We ran SCAN on Ba₂AuO₂Br [R3̄m, rhombohedral] and found that its volume per atom is 26.9 Å³/atom.
When ZrSnSe₂S₂ [P4̄, tetragonal] (biaxial ε∥ = +1.6%, (110) plane) is calculated with DFT (PBEsol) (remark: doubtful), the harmonic mean of the directional hole effective masses is 1.336 m0.